DFT results

According to MACE-MPA-0 (machine-learned potential), Mg2CoCd3 (R-3m) has a formation energy per atom of 0.1 eV atom⁻¹.

According to DFT-r2SCAN, Ti4CrMoCo2 (P4/mmm) (SL with (m, n) = (1, 1)) (remark: doubtful: it includes the strain energy of another functional's geometry) has a formation energy per atom of -0.2 eV atom⁻¹.

At the DFT-HSE06 level, Cd4MgHgSe4Te2 (Pmn21) (2 + 2 superlattice) shows a formation energy per atom of -0.7 eV atom⁻¹.

According to DFT (LDA), V2FeRu (P4/mmm) (1 + 1 superlattice) (remark: doubtful: it includes the strain energy of another functional's geometry) has a formation energy per atom of -0.2 eV atom⁻¹.

According to vdW-DF3-opt2, Pd6SnPb (Fm-3m) (SL with (m, n) = (1, 1)) (remark: doubtful: it includes the strain energy of another functional's geometry) has a formation energy per atom of -0.4 eV atom⁻¹.

At the vdW-DF3-opt1 level, IrPtSi2 (Pmc21) (SL with (m, n) = (1, 1)) (remark: doubtful: it includes the strain energy of another functional's geometry) shows a formation energy per atom of -0.7 eV atom⁻¹.

According to r²SCAN-L, HfZrNi2Au2Al2 (P-3m1) (SL with (m, n) = (2, 2)) (remark: doubtful: it includes the strain energy of another functional's geometry) has a formation energy per atom of -0.6 eV atom⁻¹.

At the PET-OMat-S (machine-learned potential) level, Zr8Co2IrPt (P4212) (SL with (m, n) = (2, 2)) shows a formation energy per atom of -0.5 eV atom⁻¹.

At the DFT-r2SCAN level, BaPtGaSn2 (I4mm) shows a formation energy per atom of -0.7 eV atom⁻¹.

At the LAK level, Li2AuSb (F-43m) (remark: doubtful: it includes the strain energy of another functional's geometry) shows a formation energy per atom of -0.5 eV atom⁻¹.

At the DFT (LDA) level, In2Ga2P2AsSb (C2) (SL with (m, n) = (3, 3)) (remark: doubtful: it includes the strain energy of another functional's geometry) shows a formation energy per atom of -0.2 eV atom⁻¹.

At the r²SCAN+D3(BJ) level, AuF2 (Immm) shows a formation energy per atom of -0.9 eV atom⁻¹.

According to PET-MAD-S 1.6 (machine-learned potential), La2AuZnSiGe (P-6m2) (1 + 1 superlattice) has a formation energy per atom of -0.9 eV atom⁻¹.

At the r²SCAN-L level, Ca2HfTiSb4 (P21/m) (SL with (m, n) = (2, 2)) (remark: doubtful: it includes the strain energy of another functional's geometry) shows a formation energy per atom of -0.8 eV atom⁻¹.

Measurements on YN (Fm-3m) find a formation enthalpy of -71.5 kcal/mol, or -1.55 eV/atom (fcc, 298 K). According to revTPSS, rock-salt yttrium nitride (Fm-3m) has a formation energy per atom of -1.8 eV atom⁻¹.

According to DFT-PBEsol, In2AsP (P4/mmm) (3 + 3 superlattice) has a formation energy per atom of 0.0 eV atom⁻¹.

According to DFT (LDA), Ge2BiAsSe2 (P21/m) (2 + 2 superlattice) (remark: doubtful: it includes the strain energy of another functional's geometry) has a formation energy per atom of 0.0 eV atom⁻¹.

At the DFT-PBEsol level, ZrGe2 (Cmcm) shows a formation energy per atom of -0.7 eV atom⁻¹.

According to DFT-HSE06, chalcopyrite MgSnSb2 has a formation energy per atom of -0.2 eV atom⁻¹.

According to BEEF-vdW, Cu3Ag3Sn2 (Pmm2) (SL with (m, n) = (1, 1)) (remark: doubtful: it includes the strain energy of another functional's geometry) has a formation energy per atom of 0.1 eV atom⁻¹.

At the PET-MAD-S 1.6 (machine-learned potential) level, BaAgSb (P63/mmc) shows a formation energy per atom of -0.9 eV atom⁻¹.

According to DFT-PBEsol, NbNiPt (Pmmn) (SL with (m, n) = (2, 2)) has a formation energy per atom of -0.5 eV atom⁻¹.

At the rSCAN level, HfSc2Cu (P4/mmm) (remark: doubtful: it includes the strain energy of another functional's geometry) shows a formation energy per atom of -0.1 eV atom⁻¹.

At the DFT-PBEsol level, HfIrSi (Pnma) shows a formation energy per atom of -1.1 eV atom⁻¹.